Computed values

Task: estimate the r2SCAN+D3(BJ) result for a neutral zirconium monovacancy (VZr) in Hf2Zr2SnSe10 in P-3m1 (relative to the pure elements, supercell of 45 atoms).
Answer: E_form 8.39 eV

Q: What does DFT (r2SCAN) give for the (10-10) face of Sc3GaO in P6_3/mmc (slab thickness = 5.3 Å)?
A: The E_vac − EF is 3.98 eV.

Q: What does WC give for NaLi2Lu3Rh3Sb3 in Imm2 (remark: doubtful: it includes the strain energy of another functional's geometry)?
A: The E_mix (ref. LiLuRhSb and NaLuRhSb, both F-43m) is 4.751 meV/atom.

Task: estimate the DFT (r2SCAN) result for a neutral nickel-on-iron antisite defect (NiFe) in FeNi7 in P4/mmm (supercell of 32 atoms, under nickel-rich conditions).
Answer: E_form 0.07 eV

Task: estimate the hybrid DFT (HSE06) result for Ca2NiO4 in Fd-3m.
Answer: maximum site-projected spin moment 2.072 Bohr magnetons

Q: What does DFT (r2SCAN) give for HfPt7 in Fmmm?
A: The lattice constant a is 5.599 angstrom, the cell parameter along the b axis is 5.600 angstrom, the unit-cell edge length c is 16.07 angstrom, the ρ_calc is 20.35 g/cm³, the average nearest-neighbor distance ⟨dNN⟩ is 2.792 angstrom and the avg. distance from Hf to its 12 NNs is 2.798 angstrom.

Task: estimate the DFT (PBEsol) result for ordered Hf0.75Zr0.25Si2 in Cm.
Answer: mean density of states in a window of roughly ±0.4 eV centred on EF 0.277 states/eV per atom, arithmetic mean of the Voigt and Reuss shear moduli 101.5 GPa, Hill Young's modulus EH 244.5 GPa, Γ-point frequency of the computational cell's topmost phonon branch 445.3 1/cm, E_mix (ref. HfSi2 and ZrSi2, both Cmcm) -0.278 meV/atom and Poisson's ratio (Voigt–Reuss–Hill average) 0.205

Q: What does DFT (r2SCAN) give for a neutral strontium monovacancy (VSr) (site 3 of 3) in ordered Sr0.75Ca0.25FeO3 in Amm2 (40-atom simulation cell)?
A: The mean density of states in a window of roughly ±0.4 eV centred on EF is 0.204 states/eV per atom, the spin polarisation in the vicinity of the Fermi level is -5.58 % and the maximum site-projected spin moment is 3.172 Bohr magnetons.

Task: estimate the DFT (PBEsol) result for a neutral zirconium-on-aluminum antisite defect (ZrAl) (site 1 of 8) in Zr3NbAl12 in P4mm (64-atom simulation cell).
Answer: mean density of states in a window of roughly ±0.4 eV centred on EF 0.330 states/eV per atom

Task: estimate the DFT (r2SCAN) result for Hf3Zr2TiAg6 in Cmm2.
Answer: heat of formation -0.09 eV atom⁻¹

Task: estimate the DFT (PBEsol) result for LiTlHgTe2 in C2/m.
Answer: lowest optical phonon frequency at Γ (imaginary shown as negative) 15.26 1/cm

Q: What does MS-PBEl give for the (110) face of ZrRuIn in Cmcm (slab thickness = 8.1 Å)?
A: The mean density of states in a window of roughly ±0.2 eV centred on EF is 0.628 states/eV per atom.